Calculated properties

| Compound | Symmetry | Method | Result |
|---|---|---|---|
| V4Cr3Pt | P4/mmm, No. 123 | r2SCAN | product of resistivity and electron mean free path along the least favourable axis 17.0 ×10⁻¹⁶ Ω m²; degree of spin polarization of the current 36 % |
| Ta3MoGa2C2 | P3m1, No. 156 | r2SCAN | product of resistivity and electron mean free path along the least favourable axis 42.6 ×10⁻¹⁶ Ω m² |
| Zr5Al3S | P63/mcm, No. 193 | r2SCAN | product of resistivity and electron mean free path along the least favourable axis 30.8 ×10⁻¹⁶ Ω m²; degree of spin polarization of the current 6 % |
| La9In2Sn | P4/mmm, No. 123 | r2SCAN | product of resistivity and electron mean free path along the least favourable axis 20.5 ×10⁻¹⁶ Ω m²; degree of spin polarization of the current -3 % |
| Ca2IrSn8 | P4/mmm, No. 123 | r2SCAN | product of resistivity and electron mean free path along the least favourable axis 44.2 ×10⁻¹⁶ Ω m² |
| Cu3Zn2Al | Cmmm, No. 65 | r2SCAN | product of resistivity and electron mean free path along the least favourable axis 10.0 ×10⁻¹⁶ Ω m² |
| BaZr5N7 | Cmcm, No. 63 | r2SCAN | product of resistivity and electron mean free path along the least favourable axis 220 ×10⁻¹⁶ Ω m² |
| Rh2AgZn9 | P4/mmm | r2SCAN | product of resistivity and electron mean free path along the least favourable axis 20.2 ×10⁻¹⁶ Ω m² |
| YPt2Al | P63/mmc, No. 194 | r2SCAN | product of resistivity and electron mean free path along the least favourable axis 14.1 ×10⁻¹⁶ Ω m² |
| LaNi2Sn | Pmma | r2SCAN | product of resistivity and electron mean free path along the least favourable axis 19.9 ×10⁻¹⁶ Ω m² |
| LaPt3Sb | I4mm, No. 107 | r2SCAN | product of resistivity and electron mean free path along the least favourable axis 18.8 ×10⁻¹⁶ Ω m² |
| ZrTi2ZnC | P4/mmm | r2SCAN | product of resistivity and electron mean free path along the least favourable axis 30.5 ×10⁻¹⁶ Ω m² |
| Sc4ZrRu5 | P4/mmm | r2SCAN | product of resistivity and electron mean free path along the least favourable axis 9.29 ×10⁻¹⁶ Ω m² |
| YZr2Ga2 | P4/mbm, No. 127 | r2SCAN | product of resistivity and electron mean free path along the least favourable axis 21.6 ×10⁻¹⁶ Ω m²; degree of spin polarization of the current 43 % |
| La2Rh2Zn | Immm, No. 71 | r2SCAN | product of resistivity and electron mean free path along the least favourable axis 16.1 ×10⁻¹⁶ Ω m² |
| Sc6CoGa5 | Cmmm | r2SCAN | product of resistivity and electron mean free path along the least favourable axis 28.8 ×10⁻¹⁶ Ω m²; degree of spin polarization of the current 20 % |
| AuGe3Te4 | Amm2, No. 38 | r²SCAN+rVV10 | product of resistivity and electron mean free path along the least favourable axis 20.4 ×10⁻¹⁶ Ω m² |
| La3RuAg | Pnma, No. 62 | r2SCAN | product of resistivity and electron mean free path along the least favourable axis 38.4 ×10⁻¹⁶ Ω m² |
| SrRuAl4 | Pmma, No. 51 | r2SCAN | product of resistivity and electron mean free path along the least favourable axis 52.1 ×10⁻¹⁶ Ω m² |
| CuCoSe6 | P-1, No. 2 | r2SCAN | product of resistivity and electron mean free path along the least favourable axis 719 ×10⁻¹⁶ Ω m² |
| CaRh2In2 | P4/mbm, No. 127 | r2SCAN | product of resistivity and electron mean free path along the least favourable axis 20.3 ×10⁻¹⁶ Ω m² |
| MgMn6Ge6 | Immm, No. 71 | r2SCAN | product of resistivity and electron mean free path along the least favourable axis 96.9 ×10⁻¹⁶ Ω m² |
| CeAm2O6 | P-3m1 | r2SCAN | product of resistivity and electron mean free path along the least favourable axis 273 ×10⁻¹⁶ Ω m²; degree of spin polarization of the current 100 % |
| AgAu6Zn3 | P21/m, No. 11 | r2SCAN | product of resistivity and electron mean free path along the least favourable axis 12.7 ×10⁻¹⁶ Ω m² |
| SrPt2InSb | P21/m, No. 11 | r2SCAN | product of resistivity and electron mean free path along the least favourable axis 21.5 ×10⁻¹⁶ Ω m² |
| HoNiGa | Pnma, No. 62 | r2SCAN | product of resistivity and electron mean free path along the least favourable axis 24.5 ×10⁻¹⁶ Ω m² |
| SrMg2Ga2 | I4/mmm, No. 139 | r2SCAN | product of resistivity and electron mean free path along the least favourable axis 18.1 ×10⁻¹⁶ Ω m² |
| Ba2RhCuN | P4/mmm, No. 123 | r²SCAN+rVV10 | product of resistivity and electron mean free path along the least favourable axis 28.9 ×10⁻¹⁶ Ω m² |
| USiSe | I4/mmm, No. 139 | r2SCAN | product of resistivity and electron mean free path along the least favourable axis 190 ×10⁻¹⁶ Ω m²; degree of spin polarization of the current -82 % |
| Y2Ge | P-62m, No. 189 | r2SCAN | product of resistivity and electron mean free path along the least favourable axis 99.3 ×10⁻¹⁶ Ω m²; degree of spin polarization of the current 70 % |
| CeIrPtSi2 | P4/nmm | r2SCAN | product of resistivity and electron mean free path along the least favourable axis 55.1 ×10⁻¹⁶ Ω m² |
| Sc2AgIn3 | Pmm2 | r2SCAN | product of resistivity and electron mean free path along the least favourable axis 22.5 ×10⁻¹⁶ Ω m² |